Relaxed structures from a DFT study of interstitial H near the interface of amorphous La2O3 on amorphous HfO2

They can include metastable forms and reference structures, such as a clean host or a free molecule. Learned potentials proposed many of the starting structures, and made any amorphous part.

A periodic cell (HHf40La36O134, net moment 1 μB), relaxed in r2SCAN:
211
Lattice="11 0 0 0 11 0 0 0 24.8596" pbc="T T T"
La 2.001 9.143 0.077
O 4.445 6.17 0.278
Hf 9.666 7.074 0.309
O 8.295 2.169 0.364
La 1.2 4.676 0.361
O 0.608 7.319 0.786
O 0.719 10.787 0.852
La 7.673 10.548 0.978
La 4.341 1.957 1.134
O 0.319 2.97 1.531
La 7.617 4.341 1.457
O 8.925 8.459 1.481
O 5.92 8.572 1.58
O 9.596 5.566 1.689
O 2.882 8.517 2.063
O 5.985 0.593 2.253
O 3.644 3.788 2.382
La 4.043 6.01 2.774
La 0.698 0.736 2.946
O 6.386 5.717 2.974
O 9.328 0.133 3.234
O 3.19 0.82 3.172
La 0.656 7.875 3.191
La 4.545 9.808 3.197
La 7.646 7.701 3.419
O 8.158 3.47 3.554
La 10.57 4.213 3.703
O 1.521 5.808 3.693
La 7.474 1.24 4.037
O 0.911 9.885 4.377
O 9.689 7.763 4.469
O 6.596 9.454 4.511
O 0.872 2.438 4.583
La 3.342 2.849 4.607
O 4.308 5.018 4.933
O 3.824 8.242 5.002
O 5.695 2.309 5.256
La 6.564 4.517 5.294
La 9.769 10.024 5.647
O 7.265 6.705 5.79
O 10.005 4.354 5.933
La 2.509 10.134 6.08
O 8.53 0.976 6.186
La 2.572 6.288 6.193
La 9.542 6.574 6.644
O 0.666 7.629 6.558
La 5.672 8.294 6.56
O 3.164 1.474 6.748
O 2.09 4.045 6.843
H 3.976 0.945 6.936
La 0.287 2.531 6.893
O 5.099 10.567 7.129
O 0.479 10.824 7.08
La 6.702 1.317 7.519
O 9.035 8.825 7.638
O 6.389 3.678 7.801
O 4.153 5.865 7.87
O 3.039 8.741 7.871
La 3.932 3.546 8.268
La 0.582 8.872 8.564
O 9.604 6.013 8.959
O 5.839 8.159 9.051
O 0.489 2.388 9.257
La 4.343 10.054 9.346
O 7.227 0.089 9.601
O 4.429 1.463 9.559
La 7.777 4.669 9.581
La 7.985 8.893 9.743
La 3.914 6.702 9.947
O 2.036 10.375 10.041
O 1.628 7.183 10.056
La 9.664 1.052 10.233
O 2.811 4.206 10.321
La 0.416 5.084 10.258
O 10.186 9.644 10.406
La 2.099 1.503 10.688
O 9.451 3.636 10.789
O 5.894 4.069 11.124
La 6.104 1.727 11.307
O 3.908 8.638 11.577
O 7.761 6.059 11.655
La 1.29 8.901 11.796
O 8.357 1.207 12.161
O 0.11 1.324 12.248
O 4.44 5.936 12.314
O 10.813 6.98 12.332
O 3.837 1.657 12.379
O 7.651 9.549 12.369
O 0.988 4.614 12.532
La 3.204 3.955 12.766
Hf 6.377 5.176 12.786
La 9.653 3.234 13.023
La 8.696 7.672 13.091
Hf 4.254 7.736 13.317
O 2.061 10.703 13.269
O 7.209 3.345 13.362
O 6.038 0.778 13.628
O 2.247 7.508 13.592
O 6.248 7.215 13.684
Hf 8.055 10.979 13.662
Hf 0.777 6.181 13.884
Hf 3.885 0.384 14.015
O 9.913 9.864 14.109
Hf 0.44 0.557 14.159
O 4.446 9.455 14.434
O 5.224 4.407 14.469
O 9.581 1.452 14.597
O 1.312 2.276 14.68
O 10.629 4.583 14.782
O 7.939 5.853 14.817
O 2.411 5.037 14.907
Hf 6.3 2.484 14.958
O 10.35 7.263 15.028
O 4.202 2.015 15.079
O 7.679 8.986 15.438
O 4.473 7.074 15.486
O 7.487 0.797 15.702
Hf 6.582 7.134 15.741
O 2.735 10.879 15.92
Hf 1.153 3.714 16.018
O 8.097 3.351 16.074
Hf 4.149 4.904 16.125
Hf 9.747 8.939 16.07
Hf 9.392 5.437 16.176
O 0 10.979 16.214
Hf 3.977 9.096 16.415
O 5.13 0.022 16.502
Hf 9.299 1.434 16.709
O 5.477 3.037 16.873
O 2.946 3.44 16.895
O 0.405 5.686 16.916
O 8.703 7.196 17.052
Hf 6.846 10.266 17.051
Hf 3.785 1.532 17.178
O 10.692 2.906 17.182
O 5.961 5.587 17.201
O 2.245 8.371 17.177
O 5.784 8.453 17.225
O 8.846 10.429 17.444
O 3.359 6.05 17.641
Hf 1.471 10.334 17.567
O 10.873 8.908 17.761
Hf 7.125 3.667 17.881
O 1.868 1.375 18.044
O 8.777 4.881 18.076
O 7.894 1.814 18.216
Hf 1.444 6.633 18.304
O 3.506 10.293 18.285
O 1.44 4.497 18.999
Hf 4.857 6.255 18.965
O 6.274 10.319 19.001
O 10.121 1.041 19.093
O 4.636 1.685 19.144
Hf 0.593 2.623 19.176
Hf 8.906 6.521 19.206
O 8.49 8.503 19.235
Hf 9.872 10.002 19.338
O 0.949 10.31 19.579
O 6.866 6.505 19.652
O 10.876 6.95 19.671
O 4.479 4.555 19.83
O 7.055 3.427 19.885
Hf 4.491 10.783 19.955
O 2.731 6.643 20.09
O 4.799 7.947 20.077
Hf 6.703 8.622 20.165
O 9.959 3.278 20.319
Hf 8.452 1.847 20.359
O 1.739 2.597 20.845
Hf 5.276 2.835 20.793
Hf 2.451 4.673 20.817
O 8.507 10.748 20.799
O 3.175 9.643 21.167
O 9.081 5.844 21.285
O 10.362 9.104 21.251
O 5.763 9.947 21.424
O 0.664 5.19 21.499
Hf 1.244 9.933 21.485
O 6.721 1.665 21.639
O 4.143 1.052 21.665
Hf 3.638 7.639 21.846
O 7.591 7.935 21.811
Hf 10.845 7.008 21.935
O 3.743 3.498 22.021
Hf 10.128 4.024 22.28
O 6.129 4.224 22.313
O 9.102 2.176 22.42
O 1.561 8.105 22.434
Hf 7.372 5.925 22.489
O 3.013 5.839 22.581
Hf 8.585 9.558 22.552
O 1.102 0.436 22.686
O 5.407 6.682 22.681
Hf 2.499 2.01 22.819
Hf 5.024 10.714 23.142
O 0.661 3.118 23.371
O 8.406 4.381 23.424
O 9.732 8.074 23.371
Hf 7.264 2.551 23.499
Hf 4.52 4.763 23.617
O 10.618 5.718 23.645
O 4.145 8.815 23.653
O 6.736 9.43 23.849
O 9.099 10.713 23.995
O 3.378 0.574 24.135
O 6.078 0.982 24.215
O 3.084 3.39 24.373
O 7.46 6.616 24.445
La 10.493 1.42 24.563
Hf 5.728 7.752 24.642
O 5.862 3.626 24.786

A periodic cell (HHf40La36O134, charge -1), relaxed in r2SCAN:
211
Lattice="11 0 0 0 11 0 0 0 24.8596" pbc="T T T"
La 2.021 9.206 0.09
La 1.255 4.698 0.309
O 4.418 6.15 0.272
Hf 9.716 7.113 0.321
O 8.286 2.14 0.377
O 0.632 7.374 0.808
La 7.629 10.5 0.915
O 0.763 10.86 0.881
La 4.38 1.942 1.16
O 8.923 8.505 1.442
O 0.339 3.033 1.468
La 7.616 4.361 1.463
O 5.941 8.547 1.571
O 9.543 5.641 1.688
O 2.928 8.619 2.057
O 6.033 0.552 2.208
O 3.681 3.764 2.394
La 4.037 5.975 2.844
La 0.833 0.812 2.998
O 6.382 5.678 2.974
O 3.3 0.83 3.199
La 0.776 8.007 3.262
La 4.616 9.804 3.261
O 9.605 0.067 3.36
La 7.726 7.618 3.373
O 8.287 3.513 3.496
La 10.656 4.346 3.643
O 1.609 5.951 3.687
La 7.71 1.276 3.883
O 9.764 7.732 4.438
O 0.948 2.617 4.521
O 6.75 9.419 4.475
O 1.128 9.999 4.489
La 3.546 2.76 4.661
O 5.89 2.15 4.94
O 4.254 5.026 4.991
O 3.972 8.29 5.072
La 6.583 4.46 5.404
La 9.816 10.02 5.649
O 7.321 6.628 5.707
O 10.046 4.405 5.817
O 8.549 0.966 6.112
La 2.609 10.408 6.253
La 2.696 6.464 6.352
La 5.95 8.393 6.505
La 9.587 6.523 6.612
O 0.656 7.655 6.554
O 2.596 1.81 6.686
La 0.28 2.578 6.822
H 5.018 3.132 6.806
O 5.075 10.53 7.139
O 0.459 10.74 7.205
La 6.593 1.393 7.315
O 8.621 8.818 7.421
O 7.364 3.651 7.716
O 1.475 4.551 7.664
O 3.059 8.611 7.895
O 4.208 5.619 7.978
La 3.441 3.37 8.335
La 0.672 8.773 8.579
O 9.588 6.32 9.019
O 5.921 8.082 9.134
O 0.596 2.312 9.29
La 4.378 9.96 9.351
O 7.382 0.351 9.484
O 4.379 1.374 9.616
La 7.772 4.897 9.552
La 8.051 8.968 9.612
La 0.495 4.955 9.964
La 3.98 6.575 9.979
O 2.113 10.264 10.024
La 9.673 1.075 10.123
O 1.695 7.08 10.092
O 10.201 9.722 10.294
O 9.332 3.521 10.531
O 2.772 4.121 10.506
La 2.075 1.349 10.806
O 5.934 4.118 11.081
La 6.06 1.782 11.281
O 3.923 8.585 11.595
La 1.341 8.824 11.789
O 7.962 5.811 11.909
O 8.327 1.241 12.098
O 0.046 1.367 12.229
O 7.633 9.572 12.319
O 3.839 1.666 12.411
O 4.413 5.877 12.361
O 10.784 7.152 12.4
O 0.844 4.676 12.476
La 3.076 3.931 12.803
Hf 6.351 5.122 12.84
La 9.568 3.32 12.875
La 8.645 7.687 13.104
O 2.019 10.75 13.209
Hf 4.238 7.688 13.334
O 7.149 3.284 13.367
Hf 8.029 0.02 13.59
O 6.007 0.753 13.611
O 2.231 7.47 13.604
O 6.234 7.18 13.678
Hf 0.708 6.186 13.86
Hf 3.856 0.364 14.019
Hf 0.374 0.604 14.121
O 9.842 9.904 14.128
O 4.401 9.428 14.434
O 9.562 1.545 14.55
O 5.203 4.371 14.507
O 1.333 2.285 14.635
O 10.57 4.562 14.762
O 2.362 5.038 14.917
O 7.877 5.814 14.878
Hf 6.26 2.443 14.977
O 10.283 7.251 15.045
O 4.176 1.982 15.099
O 4.453 7.05 15.495
O 7.634 8.942 15.461
O 7.48 0.766 15.671
Hf 6.55 7.104 15.765
O 2.706 10.853 15.908
Hf 1.11 3.704 15.991
O 8.048 3.321 16.083
Hf 4.109 4.882 16.138
Hf 9.7 8.941 16.064
O 10.969 0.024 16.195
Hf 9.364 5.422 16.181
Hf 3.947 9.079 16.421
O 5.112 0.006 16.491
Hf 9.266 1.442 16.67
O 5.438 3.007 16.897
O 2.899 3.419 16.888
O 0.383 5.671 16.909
Hf 6.824 10.243 17.041
O 8.679 7.18 17.077
Hf 3.761 1.515 17.188
O 10.666 2.901 17.177
O 5.924 5.56 17.216
O 2.219 8.361 17.187
O 5.747 8.432 17.248
O 8.818 10.437 17.438
Hf 1.437 10.336 17.546
O 3.336 6.038 17.647
O 10.839 8.928 17.734
Hf 7.095 3.653 17.887
O 1.84 1.362 18.043
O 8.751 4.864 18.08
O 7.891 1.808 18.216
Hf 1.423 6.602 18.306
O 3.482 10.301 18.273
O 1.423 4.496 19.002
Hf 4.832 6.246 18.974
O 6.249 10.314 18.989
O 10.117 1.034 19.127
O 4.614 1.675 19.15
Hf 0.574 2.619 19.174
Hf 8.881 6.515 19.201
O 8.473 8.501 19.231
Hf 9.855 9.999 19.333
O 6.843 6.502 19.634
O 0.937 10.283 19.566
O 10.857 6.951 19.658
O 4.463 4.541 19.832
O 7.041 3.415 19.887
Hf 4.47 10.774 19.951
O 2.718 6.625 20.095
O 4.777 7.939 20.085
Hf 6.681 8.615 20.153
O 9.947 3.282 20.319
Hf 8.444 1.843 20.361
O 1.733 2.586 20.834
Hf 5.268 2.823 20.8
Hf 2.437 4.657 20.825
O 8.483 10.741 20.788
O 10.345 9.102 21.243
O 3.161 9.634 21.165
O 9.067 5.84 21.287
O 5.751 9.946 21.409
O 0.647 5.186 21.488
Hf 1.231 9.925 21.479
O 6.716 1.658 21.642
O 4.132 1.042 21.662
O 7.565 7.926 21.796
Hf 10.829 7.003 21.927
Hf 3.617 7.622 21.855
O 3.737 3.486 22.023
Hf 10.12 4.02 22.283
O 6.131 4.215 22.31
O 9.098 2.174 22.418
O 1.544 8.1 22.427
Hf 7.364 5.927 22.504
Hf 8.569 9.552 22.535
O 2.987 5.818 22.594
O 1.102 0.421 22.69
O 5.384 6.659 22.67
Hf 2.497 1.992 22.825
Hf 5.016 10.7 23.132
O 9.697 8.051 23.346
O 0.669 3.111 23.352
O 8.409 4.376 23.433
Hf 7.268 2.542 23.506
Hf 4.525 4.744 23.619
O 10.632 5.725 23.647
O 4.133 8.801 23.641
O 6.716 9.414 23.828
O 9.114 10.706 23.965
O 3.38 0.555 24.133
O 6.078 0.968 24.193
O 3.097 3.362 24.372
O 7.427 6.612 24.442
La 10.496 1.43 24.595
Hf 5.696 7.723 24.656
O 5.864 3.612 24.776

A periodic cell (HHf40La36O134, charge -1), relaxed in r2SCAN:
211
Lattice="11 0 0 0 11 0 0 0 24.8596" pbc="T T T"
La 1.888 9.258 0.054
O 4.428 6.198 0.323
Hf 9.596 7.156 0.324
O 8.225 2.248 0.351
La 1.119 4.851 0.436
O 0.571 10.858 0.831
O 0.494 7.487 0.855
La 7.592 10.61 0.915
La 4.465 2 1.062
O 8.778 8.566 1.411
O 0.273 2.994 1.516
La 7.437 4.403 1.479
O 9.481 5.581 1.602
O 5.88 8.643 1.572
O 2.805 8.674 2.022
O 6.042 0.597 2.345
O 4.708 3.693 2.615
O 3.168 0.964 2.73
La 4.075 5.971 2.848
La 0.794 0.763 2.935
O 1.593 5.589 2.873
O 6.454 5.924 3.068
La 4.487 9.86 3.206
La 0.948 7.875 3.339
O 9.434 0.175 3.438
La 7.753 7.852 3.435
O 8.105 3.48 3.53
La 10.579 4.165 3.573
La 7.54 1.218 4.127
O 9.857 7.793 4.405
O 1.087 2.556 4.493
La 3.614 2.558 4.54
O 1.247 9.995 4.46
O 6.676 9.485 4.633
O 3.946 7.997 4.861
H 4.259 0.324 4.965
O 4.129 4.937 5.032
La 6.536 4.609 5.073
O 5.91 2.447 5.631
La 9.972 10.058 5.675
O 10.16 4.34 5.82
O 7.402 6.626 5.844
O 8.647 0.913 6.265
O 0.84 7.544 6.441
La 2.743 10.351 6.36
La 2.808 6.294 6.543
La 5.738 8.212 6.513
La 9.695 6.502 6.581
O 2.849 1.819 6.754
La 0.541 2.55 6.854
O 0.615 10.775 7.19
O 5.184 10.3 7.322
La 6.694 1.065 7.501
O 9.26 8.764 7.602
O 1.746 4.449 7.712
O 3.318 8.343 7.871
O 4.577 5.48 8.014
La 3.92 3.266 8.326
La 0.721 8.717 8.522
O 6.635 2.929 8.881
O 9.63 6.058 8.924
O 6.062 7.883 9.213
O 0.509 2.241 9.272
La 4.525 9.79 9.514
O 7.463 10.98 9.528
O 4.391 1.182 9.619
La 7.715 4.856 9.662
La 8.201 8.763 9.656
La 0.563 4.812 9.914
O 2.203 10.147 9.909
La 4.052 6.459 10.026
O 1.743 6.972 10.015
La 9.672 0.984 10.159
O 10.346 9.631 10.35
O 2.867 3.867 10.415
O 9.327 3.505 10.568
La 2.129 1.282 10.686
La 6.094 1.892 11.147
O 5.818 4.231 11.197
O 3.925 8.506 11.592
La 1.347 8.793 11.74
O 7.902 5.887 11.84
O 8.302 1.251 12.069
O 0.058 1.33 12.197
O 7.671 9.565 12.321
O 3.836 1.631 12.35
O 0.916 4.678 12.438
O 4.34 5.877 12.446
O 10.778 7.133 12.376
La 3.101 3.859 12.813
La 9.6 3.295 12.869
Hf 6.341 5.177 12.904
La 8.655 7.699 13.125
O 2.029 10.728 13.176
O 7.173 3.329 13.362
Hf 4.2 7.686 13.38
Hf 8.007 0.039 13.573
O 6.007 0.778 13.6
O 2.19 7.528 13.643
O 6.213 7.22 13.697
Hf 0.716 6.186 13.836
Hf 3.87 0.382 13.984
Hf 0.39 0.583 14.092
O 9.849 9.91 14.126
O 4.399 9.451 14.432
O 9.553 1.53 14.513
O 5.21 4.391 14.529
O 1.303 2.3 14.606
O 10.566 4.585 14.735
Hf 6.254 2.469 14.947
O 2.362 5.049 14.902
O 7.862 5.846 14.858
O 4.15 2.023 15.047
O 10.277 7.264 15.038
O 4.441 7.078 15.516
O 7.621 8.987 15.454
O 7.47 0.805 15.66
Hf 6.549 7.146 15.782
O 2.689 10.888 15.887
Hf 1.1 3.72 15.968
O 8.054 3.354 16.06
Hf 4.095 4.912 16.145
Hf 9.689 8.966 16.052
O 10.96 0.062 16.183
Hf 9.36 5.448 16.165
Hf 3.934 9.126 16.419
O 5.101 0.052 16.465
Hf 9.26 1.474 16.634
O 5.427 3.026 16.872
O 2.881 3.448 16.881
O 0.371 5.693 16.891
O 8.642 7.209 17.049
Hf 6.813 10.296 17.034
Hf 3.742 1.548 17.166
O 10.65 2.936 17.16
O 5.906 5.593 17.227
O 2.21 8.402 17.187
O 5.738 8.483 17.248
O 8.812 10.481 17.423
Hf 1.419 10.375 17.532
O 3.312 6.067 17.645
O 10.822 8.961 17.719
Hf 7.082 3.681 17.859
O 1.816 1.403 18.032
O 8.727 4.908 18.063
O 7.894 1.844 18.195
Hf 1.393 6.647 18.296
O 3.467 10.359 18.253
O 1.393 4.551 19.003
Hf 4.799 6.29 18.979
O 6.223 10.379 18.977
O 4.582 1.735 19.127
O 10.106 1.078 19.158
Hf 0.55 2.67 19.167
Hf 8.851 6.558 19.19
O 8.438 8.546 19.204
Hf 9.829 10.041 19.321
O 0.914 10.313 19.546
O 10.82 7.007 19.634
O 6.811 6.55 19.651
O 4.403 4.592 19.84
O 6.998 3.447 19.853
Hf 4.444 10.845 19.939
O 2.687 6.69 20.08
O 4.746 7.998 20.072
Hf 6.652 8.678 20.137
Hf 8.419 1.895 20.341
O 9.914 3.355 20.291
O 1.694 2.656 20.837
Hf 5.221 2.886 20.799
Hf 2.396 4.726 20.827
O 8.435 10.784 20.764
O 10.309 9.168 21.238
O 3.131 9.714 21.164
O 9.034 5.922 21.27
O 5.714 10.006 21.399
O 0.61 5.274 21.483
Hf 1.196 10.001 21.466
O 4.105 1.119 21.638
O 6.685 1.72 21.63
Hf 3.584 7.704 21.843
O 7.528 7.996 21.786
Hf 10.777 7.085 21.934
O 3.683 3.548 22.056
O 6.067 4.316 22.233
Hf 10.095 4.093 22.257
O 9.082 2.239 22.386
O 1.504 8.178 22.419
Hf 7.308 5.991 22.463
Hf 8.521 9.624 22.531
O 2.95 5.908 22.578
O 1.049 0.501 22.671
O 5.334 6.753 22.682
Hf 2.427 2.091 22.851
Hf 4.957 10.762 23.11
O 0.631 3.192 23.351
O 8.362 4.442 23.363
O 9.666 8.153 23.366
Hf 7.248 2.616 23.462
Hf 4.463 4.839 23.607
O 10.573 5.819 23.64
O 4.077 8.876 23.65
O 6.671 9.481 23.823
O 9.014 10.83 23.934
O 3.322 0.643 24.082
O 6.038 1.02 24.193
O 7.382 6.668 24.42
O 3.047 3.514 24.462
La 10.433 1.522 24.565
O 5.861 3.699 24.658
Hf 5.667 7.812 24.655

A periodic cell (HHf40La36O134, charge -1), relaxed in r2SCAN:
211
Lattice="11 0 0 0 11 0 0 0 24.8596" pbc="T T T"
La 2.013 9.168 0.116
O 8.299 2.192 0.322
La 1.185 4.741 0.263
O 4.491 6.141 0.316
Hf 9.675 7.113 0.325
O 0.612 7.346 0.814
O 0.738 10.832 0.828
La 7.641 10.519 0.945
La 4.386 1.964 1.118
La 7.578 4.41 1.377
O 0.408 2.991 1.471
O 8.893 8.448 1.524
O 9.655 5.506 1.569
O 5.935 8.584 1.578
O 2.917 8.546 2.084
O 6.023 0.635 2.197
O 3.953 3.753 2.506
La 0.854 0.803 2.934
La 4.177 5.985 2.961
O 3.302 0.817 3.1
O 6.552 5.778 3.065
La 4.636 9.828 3.221
O 9.554 0.218 3.284
O 8.2 3.416 3.344
La 0.787 7.847 3.272
La 10.556 4.167 3.557
La 7.72 7.814 3.568
O 1.597 5.759 3.827
La 7.608 1.161 3.971
O 6.808 9.757 4.306
O 1.073 9.907 4.302
O 9.796 7.805 4.526
O 0.88 2.531 4.56
La 3.649 2.712 4.662
O 4.501 5.003 5.043
O 4.035 8.162 5.008
La 6.952 4.461 5.196
O 5.943 2.317 5.291
La 9.971 10.123 5.634
O 9.608 4.388 5.67
O 7.406 6.634 5.986
La 2.583 9.819 6.05
O 8.606 0.974 6.224
La 2.431 5.89 6.27
O 1.038 7.826 6.397
H 4.126 0.714 6.451
O 2.594 3.392 6.681
La 9.803 6.55 6.69
La 0.282 2.809 6.863
La 5.517 7.661 6.918
O 0.725 10.816 7.072
La 6.645 1.02 7.39
O 0.582 5.095 7.641
O 9.413 8.877 7.559
O 4.138 5.745 7.922
O 6.216 9.664 7.928
O 3.434 8.676 8.009
O 6.51 3.393 8.141
La 4.177 3.417 8.361
La 0.685 8.893 8.574
O 9.353 6.438 9.102
O 0.491 2.376 9.18
O 6.213 7.212 9.44
La 8.05 8.867 9.376
O 4.446 1.269 9.547
O 7.491 0.55 9.59
La 7.564 5.038 9.62
La 4.449 9.889 9.591
La 0.317 5.08 9.985
O 2.124 10.309 10.041
La 3.869 6.464 10.106
O 1.619 7.159 10.073
La 9.678 1.053 10.178
O 2.842 4.088 10.342
O 10.215 9.665 10.327
O 9.256 3.559 10.527
La 2.104 1.491 10.569
O 5.787 4.162 11.138
La 6.149 1.817 11.268
O 3.914 8.55 11.605
La 1.25 8.893 11.802
O 7.983 5.669 12.012
O 8.355 1.253 12.156
O 0.121 1.426 12.188
O 3.795 1.611 12.333
O 7.584 9.578 12.3
O 10.757 7.107 12.355
O 0.898 4.686 12.459
O 4.298 5.86 12.468
La 9.489 3.383 12.842
La 3.045 3.855 12.817
Hf 6.285 5.124 12.893
La 8.609 7.679 13.018
O 7.088 3.266 13.349
O 1.991 10.695 13.29
Hf 4.185 7.694 13.384
O 5.987 0.753 13.592
O 2.171 7.54 13.632
Hf 8.006 10.989 13.595
O 6.203 7.182 13.665
Hf 0.702 6.195 13.836
Hf 3.831 0.367 13.979
Hf 0.369 0.665 14.075
O 9.832 9.921 14.089
O 4.405 9.449 14.449
O 9.573 1.592 14.546
O 5.19 4.361 14.537
O 1.366 2.312 14.624
O 10.565 4.578 14.743
O 2.362 5.054 14.908
O 7.839 5.813 14.884
Hf 6.238 2.418 14.973
O 10.247 7.26 15.003
O 4.156 1.984 15.064
O 7.627 8.97 15.433
O 4.447 7.07 15.51
O 7.484 0.763 15.652
Hf 6.552 7.132 15.761
O 2.733 10.88 15.94
Hf 1.101 3.729 15.976
Hf 9.699 8.96 16.023
O 8.037 3.321 16.061
Hf 4.096 4.899 16.149
O 10.974 0.036 16.165
Hf 9.354 5.452 16.155
Hf 3.954 9.117 16.44
O 5.133 0.046 16.522
Hf 9.274 1.457 16.631
O 5.424 3.006 16.892
O 2.884 3.433 16.884
O 0.375 5.702 16.893
O 8.657 7.206 17.052
Hf 6.836 10.263 17.053
Hf 3.748 1.527 17.179
O 10.669 2.909 17.17
O 5.914 5.577 17.224
O 2.223 8.381 17.183
O 5.758 8.456 17.254
O 8.832 10.457 17.425
Hf 1.428 10.35 17.532
O 3.326 6.059 17.656
O 10.832 8.934 17.702
Hf 7.091 3.659 17.86
O 1.831 1.368 18.054
O 8.739 4.888 18.051
O 7.904 1.817 18.197
Hf 1.411 6.634 18.296
O 3.48 10.306 18.29
O 1.414 4.525 18.997
Hf 4.831 6.27 18.974
O 6.252 10.34 19.001
O 4.596 1.695 19.148
O 10.131 1.035 19.163
Hf 0.568 2.64 19.163
Hf 8.871 6.531 19.181
O 8.46 8.516 19.214
Hf 9.857 9.999 19.324
O 10.841 6.981 19.646
O 0.94 10.251 19.556
O 6.841 6.519 19.656
O 4.446 4.568 19.83
O 7.029 3.426 19.86
Hf 4.47 10.799 19.954
O 2.708 6.66 20.101
O 4.777 7.964 20.089
Hf 6.683 8.642 20.161
Hf 8.437 1.848 20.335
O 9.928 3.313 20.285
O 1.72 2.621 20.829
Hf 5.257 2.849 20.788
Hf 2.426 4.688 20.816
O 8.466 10.739 20.78
O 3.165 9.666 21.193
O 9.06 5.865 21.266
O 10.335 9.123 21.251
O 5.747 9.963 21.422
O 0.639 5.221 21.48
Hf 1.226 9.947 21.478
O 6.709 1.673 21.614
O 4.129 1.071 21.663
O 7.575 7.949 21.802
Hf 10.812 7.035 21.922
Hf 3.61 7.649 21.854
O 3.722 3.515 22.02
Hf 10.104 4.039 22.242
O 6.111 4.248 22.276
O 9.101 2.182 22.384
O 1.535 8.123 22.43
Hf 7.352 5.942 22.471
Hf 8.563 9.578 22.544
O 2.977 5.852 22.61
O 1.081 0.47 22.654
O 5.38 6.69 22.68
Hf 2.487 2.024 22.817
Hf 4.997 10.713 23.134
O 0.648 3.148 23.338
O 8.39 4.389 23.385
O 9.712 8.097 23.377
Hf 7.267 2.546 23.471
Hf 4.515 4.776 23.612
O 10.594 5.754 23.617
O 4.132 8.812 23.666
O 6.724 9.427 23.844
O 9.088 10.73 23.987
O 3.359 0.58 24.114
O 6.078 0.974 24.184
O 3.079 3.413 24.382
O 7.449 6.621 24.433
La 10.492 1.442 24.568
O 5.864 3.617 24.725
Hf 5.709 7.742 24.663
